Computed values

Calculations on the Pd_Al defect in normal spinel MgAl2O4 with DD-RSH-CAM yield a closest palladium–oxygen distance, charge state -2 of 2.21 Å, a displacement of Pd from the lattice site in charge state -2 of 0.00 Å, a closest palladium–oxygen distance, charge state -3 of 2.10 Å and a displacement of Pd from the lattice site in charge state -3 of 0.90 Å.

With DFT-HSE06, we obtain for the Pd_Hf defect in HfZrO4 (#4) (chemically ordered alloy) a closest palladium–oxygen distance, charge state -4 of 2.05 Å and a displacement of Pd from the lattice site in charge state -4 of 1.17 Å.